Calculated properties

- InGaZnO4 in P2/m, Al on Zn's site next to a vacancy of In, Ga and Zn ordered in rows, charge -1, spin 1/2, on the In site with 6 O at a mean 2.19 Å, about Cs symmetry, nucleus: Ga with 5 O at 1.85 to 2.16 Å, 4.63 Å from the atom with the most spin, mean of 2 alike: DD-PBE0 on HSE06 geometries (remark: the isotropic part lacks core polarization) A_iso(⁶⁹Ga) -2.76 MHz, anisotropic part (A∥ − a_iso)/2 of the ⁶⁹Ga hyperfine interaction 0.25 MHz
- m-HfO2, point defect Co_Hf, net spin 3 μB at charge +2 and 2 μB at charge +1, in a metastable form at charge +2: DD-r²SCAN (remark: the same atoms are lower as another defect; the spin is unsure; the host itself traps this carrier about as well) transition level ε(2+/+) measured from the VBM 0.64 eV, transition level ε(2+/+) measured down from the CBM 5.94 eV
- gas-phase dissociative ionization e⁻ + AlMe2 → AlMe⁺ + CH3 + 2 e⁻: CCSD(T)//ωB97X-D3(BJ) (remark: not checked against measurements) reaction threshold energy from thermochemistry at 0 K 9.66 eV
- fluorinated (111) face of MgO with 13.1 bridging fluorine atoms per square nanometer, after exchange of 1.1 oxygen atoms per square nanometer for 2 F each, reaction O(surface) + 2 HF(g) → 2 F(surface) + H2O(g), 0.92 nm² cell: r²SCAN+rVV10 (remark: not checked against measurements; a rebuilt layer, which a real surface needn't reach) average reaction energy from zero to this coverage -0.11 eV
- α-cristobalite SiO2(101) with 4.9 OCH3 per nm², surface O atom (bonded to 2 Si; 2.3 Å below the surface's top heavy atom; one of 4 alike): r²SCAN ΔSCF on r²SCAN+rVV10 geometries (remark: its lab check passed, but had no case like this) vacuum-referenced O 1s core-level binding energy calibrated against one experimental peak 537.03 eV, E_B(O 1s) − E_B(substrate O 1s) 0.18 eV, ΔBE_initial(O 1s) vs. substrate peak 0.01 eV, O 1s final-state shift vs. the substrate line 0.17 eV
- Si-terminated NbSi2(10-12) slab with As substituted at one Si site 1.9 Å below the surface: rev-vdW-DF2 As z-coordinate relative to the top atoms of the clean slab (positive towards vacuum) -1.81 angstrom, off-centre displacement of the arsenic atom 0.10 angstrom, shortest d(As–Si) 2.54 angstrom, shortest d(As–Nb) 2.57 angstrom, partial charge on As from Bader analysis -0.77 e, max. host atom displacement 0.23 angstrom
- Mo(110) bearing an EtCp adlayer, 1.75 nm² cell: rev-vdW-DF2 work function at a coverage of 0.6 per nm² 4.31 eV, average QTAIM (Bader) charge per adsorbate at 0.6 nm⁻² -0.96 e, work function at a coverage of 1.1 per nm² 3.83 eV, average QTAIM (Bader) charge per adsorbate at 1.1 nm⁻² -1.04 e, work function at a coverage of 1.7 per nm² 3.53 eV, average QTAIM (Bader) charge per adsorbate at 1.7 nm⁻² -1.08 e
- lone Co adatom on Ru(0001) with Co substituting for one in four surface-layer atoms: r²SCAN+rVV10 (remark: this method missed its lab check on metal adatoms; the added element's arrangement is assumed) E_ad, free-atom reference (negative for exothermic adsorption) -4.046 eV
- polar o-phase (Pca21) ZrO2 (101) film with 12 layers of metal ions and vacuum on both sides, polar axis c, 1×2 cell, with 1 × (O²⁻ added on the positive face and O²⁻ taken off on the negative face) per 74 Å² cell: r²SCAN+rVV10 (remark: not checked against measurements) percent change in the distance between cation planes 7 and 8 with respect to the bulk (counting from the positively polarized surface) -0.3 %, percent change in the distance between cation planes 8 and 9 with respect to the bulk (counting from the positively polarized surface) 0.3 %, percent change in the distance between cation planes 9 and 10 with respect to the bulk (counting from the positively polarized surface) -0.4 %, percent change in the distance between cation planes 10 and 11 with respect to the bulk (counting from the positively polarized surface) 3.7 %, percent change in the distance between cation planes 11 and 12 with respect to the bulk (counting from the positively polarized surface) -8.2 %
- Pd in Fm-3m, indium as a solute on the (111) face, unreconstructed, with the A step (close-packed, with a square microfacet), on the vicinal (557) surface with terraces 13.4 Å wide, one In per 8.2 Å of step, with In in place of a top-layer Pd atom at the step's foot: GGA-PBEsol (remark: converged only to about 0.04 eV) work function change relative to the clean surface -0.01 eV
- polar orthorhombic (Pca21) ZrO2 with Sr on 3.12% of the cation sites and compensating vacancies on 1.56% of the O sites, (111) film at 0% biaxial strain, one quasi-random Zr31SrO63 cell: DFT-LDA (remark: not checked against measurements) mean strain-clamped static permittivity, electronic plus ionic 24.8, film k value (static, out-of-plane, fixed strain) 25.2, average ion-clamped dielectric constant ε_∞ 5.43, ε_11^S (static, a = long axis) 21.4, low-frequency dielectric constant along [010], clamped cell 26.2, static relative permittivity ε_r along the polar c-axis at constant strain 26.8
- amorphous Si3N4 with F and NH surface densities of 4.3 and 4.3 nm⁻², respectively, etch step F2(g) → F (on a further H) + F (on a further N), with the surface's N-H parted, which frees HF (the first reaction of F2 near the Si-N back bond of (*N)3SiF), at a site with one N that starts bonded to Si at 1.74, Si at 1.77 and Si at 1.79 Å, 1.16 nm² cell: RPBE//r²SCAN+rVV10 (remark: not checked against measurements; its edge-sharing tetrahedra may be unusually reactive; one patch of a glass that a learned potential made; one site of one small amorphous model; the surface is metastable, as it has a lower form) relative energy of the product (separated reactants = 0) -1.42 eV
- c-Si, point defect Zn_i, charge +1, spin 1/2, about Td symmetry, nucleus: Si with 4 Si at 2.36 to 2.42 Å and 1 Zn at 2.47 Å, 2.47 Å from the atom with the most spin, mean of 4 alike: DD-PBE0 on HSE06 geometries (remark: probably depends on the cell's size) site spin magnetisation (Voronoi-cell integration) 0.024 electrons
- gaseous As2H4, name: diarsane: ωB97M-V//ωB97X-D3(BJ) (remark: not checked against measurements) AEA 0.06 eV, anion vertical detachment energy 0.85 eV
- gaseous Ag(Me-amd), name: (N,N'-dimethylacetamidinato)silver: binary-encounter-Bethe (BEB) theory on Hartree-Fock orbitals with an ωB97M-V threshold (remark: not checked against measurements; Hartree-Fock's electronic state may differ from DFT's) rate coefficient for ionization by electron impact (Maxwell–Boltzmann distribution, k_BT_e = 2 eV) 1.2e-15 m³/s, rate coefficient for ionization by electron impact (Maxwell–Boltzmann distribution, k_BT_e = 3 eV) 6.2e-15 m³/s, rate coefficient for ionization by electron impact (Maxwell–Boltzmann distribution, k_BT_e = 5 eV) 3.1e-14 m³/s, rate coefficient for ionization by electron impact (Maxwell–Boltzmann distribution, k_BT_e = 10 eV) 1.5e-13 m³/s
- the second transition state in the aqueous cleavage of the Si-Si bond of Si(SiH3)3-SiH3 (a cluster model of silicon) by F⁻, 3 further explicit waters, etchant at 1 mol/L, direct path with no adduct; at this point: Si-O forms and H transfer: B3LYP-D4/C-PCM distance between the central Si and the leaving Si 4.678 angstrom, modulus of the imaginary frequency ω_i 1030 cm-1, length of the forming Si–O bond 2.352 angstrom, angle between the incoming and leaving groups at the reaction center 35 °